DFT results

r2SCAN predicts that Cd3O2S in Cc, #9 has a static dielectric constant of 11.7.
r2SCAN+U predicts that PrCrTeO6 in P-31c, #163 (at 600 kelvin) has a lattice thermal conductivity within one 100 nm grain (a) of 3.6 W/(m K), a lattice thermal conductivity within one 100 nm grain (b) of 3.6 W/(m K) and a lattice thermal conductivity within one 100 nm grain (c) of 2.8 W/(m K).